Task: estimate the GGA-PBEsol result for SnB$_{2}$TiS$_{6}$ (R$\bar{3}$, no. 148) (ε$_{biax}$ = +1% in the (0001) plane).
Answer: frequency of the lowest Γ-point optical mode (negative values denote imaginary frequencies) 50.42 cm^-1

Q: What does GGA-PBEsol give for MgPSe (Pmn2$_{1}$, no. 31)?
A: The frequency of the lowest Γ-point optical mode (negative values denote imaginary frequencies) is 50.15 cm^-1.